{"formula": "LiPaVS4", "sg": "Imma", "xc": "r²SCAN + SOC", "magnetic anisotropy constant [MJ/m³]": 0.13, "magnetic anisotropy energy [meV per magnetic atom]": 0.12}
{"formula": "C2FeSc", "sg": "P4/nmm", "xc": "r²SCAN + SOC", "magnetic anisotropy constant [MJ/m³]": 0.14, "magnetic anisotropy energy [meV per magnetic atom]": 0.035}
{"formula": "Ba2Cr2F11Tl", "sg": "I4/mmm", "xc": "r²SCAN + SOC", "magnetic anisotropy constant [MJ/m³]": -0.033, "magnetic anisotropy energy [meV per magnetic atom]": -0.027}
{"formula": "GdMo2NaO8", "sg": "I-4", "xc": "r²SCAN + SOC", "magnetic anisotropy constant [MJ/m³]": 0.073, "magnetic anisotropy energy [meV per magnetic atom]": 0.070}
{"formula": "Ca3CuNi8", "sg": "R-3m", "xc": "r²SCAN + SOC", "magnetic anisotropy constant [MJ/m³]": 0.22, "magnetic anisotropy energy [meV per magnetic atom]": 0.030}
{"formula": "GaTi3VSe8", "sg": "R3m", "xc": "r²SCAN + SOC", "magnetic anisotropy constant [MJ/m³]": -0.054, "magnetic anisotropy energy [meV per magnetic atom]": -0.096}
{"formula": "TiCoZn", "sg": "P4mm", "xc": "r²SCAN + SOC", "magnetic anisotropy constant [MJ/m³]": -0.19, "magnetic anisotropy energy [meV per magnetic atom]": -0.048}
{"formula": "MnAl6", "sg": "Cmcm", "xc": "r²SCAN + SOC", "magnetic anisotropy constant [MJ/m³]": 0.0075, "magnetic anisotropy energy [meV per magnetic atom]": 0.0050}
{"formula": "CoRh3Y4", "sg": "P4/mmm", "xc": "r²SCAN + SOC", "magnetic anisotropy constant [MJ/m³]": -0.068, "magnetic anisotropy energy [meV per magnetic atom]": -0.067}
{"formula": "Co6CrMn5", "sg": "Immm", "xc": "r²SCAN + SOC", "magnetic anisotropy constant [MJ/m³]": 0.069, "magnetic anisotropy energy [meV per magnetic atom]": 0.0051, "magnetic anisotropy field [T]": 0.093, "magnetic hardness parameter": 0.16, "bound on the energy product [kJ/m³]": 132}
{"formula": "MnP2S6", "sg": "R3", "xc": "r²SCAN + SOC", "magnetic anisotropy constant [MJ/m³]": -0.036, "magnetic anisotropy energy [meV per magnetic atom]": -0.042}
{"formula": "Fe2NiPt3", "sg": "Cmmm", "xc": "r²SCAN + SOC", "magnetic anisotropy constant [MJ/m³]": 0.88, "magnetic anisotropy energy [meV per magnetic atom]": 0.15, "magnetic anisotropy field [T]": 1.8, "magnetic hardness parameter": 0.84, "bound on the energy product [kJ/m³]": 311}
{"formula": "CdCrF6", "sg": "R-3", "xc": "r²SCAN + SOC", "magnetic anisotropy constant [MJ/m³]": -0.53, "magnetic anisotropy energy [meV per magnetic atom]": -0.36}
{"formula": "CoCr2Ni9", "sg": "P4/mmm", "xc": "r²SCAN + SOC", "magnetic anisotropy constant [MJ/m³]": -0.25, "magnetic anisotropy energy [meV per magnetic atom]": -0.025}
{"formula": "Mn2Pt9Zn", "sg": "P4/mmm", "xc": "r²SCAN + SOC", "magnetic anisotropy constant [MJ/m³]": -0.48, "magnetic anisotropy energy [meV per magnetic atom]": -0.27}
{"formula": "Al3Co4Ti2", "sg": "P-3m1", "xc": "r²SCAN + SOC", "magnetic anisotropy constant [MJ/m³]": -0.17, "magnetic anisotropy energy [meV per magnetic atom]": -0.030}